Calculated properties

Task: estimate the Stillinger-Weber (force field) result for CdHgTe2 [P-4m2] (-1% [100] uniaxial strain) (remark: without LO-TO splitting).
Answer: highest phonon wavenumber at q = 0 (without LO–TO splitting) 195 cm-1

Task: estimate the SevenNet-l3i5 (machine-learned potential) result for Sr2PbTiO6 [Amm2] (remark: without LO-TO splitting).
Answer: highest phonon wavenumber at q = 0 (without LO–TO splitting) 701 cm-1